First-principles data

## amorphous HfO2 with 6.7 OH per nm², carrying the product of O-H* + Ru(C6H6)(chd) → O-Ru(C6H6)(chd·H)*, reaction Ru(C6H6)(chd·H)* + H2 → RuH(C6H6)* + chd·H2, 1.19 nm² cell
HSE06-D3(BJ)//r²SCAN+rVV10 results
remark: not checked against measurements; one patch of a glass that a learned potential made
annealed-surface reaction energy, separated reactants to separated products: -0.34 eV

## Mo native oxide, modeled as a-MoO3 with 4.1 OH/nm², H2O adsorbed on a full inhibitor layer of butanethiol (bound by BuSH + OH* → C4H9S* + H2O; 4.1 per nm²), lateral cell area: 1.46 nm²
r²SCAN+rVV10 results
remark: one patch of a glass that a learned potential made
closest approach of the molecule's H to any surface O atom: 1.83 Å
total Bader charge of the adsorbed molecule: 0.03 e